Computed values

monoclinic HfO2 (P2_1/c), N atom occupying an O lattice site (N_O), on the O site with 3 Hf neighbours at a mean 2.08 Å, net spin 1 μB at charge +2 and 0 μB at charge +1, in a metastable form at charge +2 by HISS (remark: one charge is never the lowest (negative U); such values missed their lab check) → vertical emission energy if radiative (electron capture at charge +2) 2.94 eV, vertical photoionization energy (electron release from charge +1) 5.90 eV
4H-SiC, antisite C on the Si sublattice complexed with a H interstitial defect (C_Si–H_i), on the quasi-cubic site of Si, net spin 1 μB at charge 0 and 0 μB at charge -1 by HISS (remark: such values missed their lab check) → vertical emission energy if radiative (electron capture at charge 0) 0.12 eV, vertical photoionization energy (electron release from charge -1) 1.60 eV, vertical emission energy if radiative (hole capture at charge -1) 2.08 eV, vertical photoionization energy (hole release from charge 0) 3.56 eV